According to GAM, Lu substituting for Sc in Sc2HfIn (P4/mmm) (1 in 16) has a N(E) within ~0.4 eV of EF of 0.975 states/eV per atom.